DFT results

According to DFT (PBEsol), lithium hexafluoroarsenate [R-3] (applied [11-20]–[1-100] shear of +1.12%) has a static ε<sub>r</sub> of 5.7.
At the DFT (PBEsol) level, Nb2O5 [P2/m] (remark: without LO-TO splitting) shows a highest phonon wavenumber at q = 0 (without LO–TO splitting) of 807 1/cm. Experiment gives it a highest zone-centre phonon of 995 cm⁻¹ (H, 298 K).
According to PBE+D3(BJ), ordered SnS<sub>0.5</sub>Se<sub>1.5</sub> [P3m1] (biaxially strained by +2% in the (0001) plane) has a strain perpendicular to the (0001) plane of -2.369 %.
According to PW91, TiBi2S6 [Fdd2] (+1.5% biaxial strain in the (001) plane) has a calculated energy band gap of 1.17 eV.
According to rSCAN, Fe<sub>7</sub>CoPdNi<sub>5</sub> [P4mm] has a DOS within ~0.4 eV of E<sub>F</sub> of 0.665 states/eV per atom, a spin polarization near E<sub>F</sub> of -59.76 % and a largest single-site spin moment (m<sub>max</sub>) of 2.962 μB.
According to DFT (PBE), ScInO<sub>3</sub> [R32] has a crystal density of 5.480 g/cc, an average nearest-neighbor distance of 2.115 angstrom, a length of lattice vector a of 5.457 angstrom, a unit-cell edge length c of 14.65 angstrom and a mean distance between the indium site and the 6 closest atoms of 2.221 angstrom.
At the DFT-LDA level, Hf<sub>4</sub>Co<sub>7</sub>Ge<sub>6</sub> [Im-3m] (biaxially strained by +2.4% in the (110) plane) (remark: doubtful: the average over energy may be far from the value at the Fermi level itself, and can even change the other way) shows a DOS within ~0.4 eV of E<sub>F</sub> of 0.489 states/eV per atom.
At the PBE+U level, CdMn3O7 [R-3] shows an atomic volume of 12.5 A^3/atom.